Calculated properties

BN [P6̄m2, no. 187], C incorporated on the N sublattice (C_N) (site 1 of 2), sublattice concentration 1/18 by DFT-LDA (remark: doubtful) => total magnetic moment per cell 1 μB
MnTe [Cmcm], I substituting for Te, 1 in 16 by HSE06 hybrid DFT => total magnetic moment per cell 0.000 μB, max. atomic spin moment m_s 4.348 μB